Simulation summary

Al0.43Ba0.39Si0.18O0.787N0.405 glass by r2SCAN (remark: a learned potential made the glass) -> ε(0) 12.4
74.2ZnO–25.8In2O3 glass (mol%) by r2SCAN (remark: a learned potential made the glass) -> ε(0) 14.0
non-crystalline Co61B34W5 by r2SCAN (remark: a learned potential made the glass) -> mass density 8.871 g/cc, mean number of nearest neighbours 11.9, avg. bond length 2.345 Å, formation energy per atom (E_form) -0.0206 eV per atom
49.3La2O3–50.7HfO2 glass (mol%) by r2SCAN (remark: a learned potential made the glass) -> ε(0) 23.8